Computed values

[LDA] ZnGa2SiAs4 [I-42m], point defect In_Ga, 1 out of 10 (remark: doubtful: it includes the strain energy of another functional's geometry): substitution energy E_sub = 0.36 eV